Computed values

1. gaseous Cu(nacnac)(CNMe)⁻, doublet, anion of: (N,N'-dimethyl-2,4-pentanediiminato)(methyl isocyanide)copper: ωB97X-D3(BJ) (remark: the ion is at best metastable) distance from central Cu to ligand N 2.019 Å, distance from central Cu to ligand C 1.862 Å, smallest ∠(C–Cu–N) 132 °, widest angle at copper between Cu–C and Cu–N bonds 133 °, N–Cu–N angle 95 °
2. transition state of the gas-phase silylation Cu(iPr-amd) + Si2Cl6 → Cu(SiCl3) + SiCl3N(C(CH3)(NCH(CH3)2))(CH(CH3)2), singlet path; iPr-amd: N,N'-diisopropylacetamidinate: ωB97X-D3(BJ) bond-breaking Cu···N distance 1.95 Å, Mayer bond order of the breaking Cu–N bond 0.55, breaking Si–Si bond length 2.99 Å, Mayer bond order of the scissile Si–Si bond 0.40, incipient Cu–Si bond distance 3.07 Å, Mayer bond order of the incipient Cu···Si bond 0.06